First-principles data

monoclinic zinc molybdate(001) surface, 9.7 Å thick
functional: PBEsol
surface energy σ: 0.80 J/m2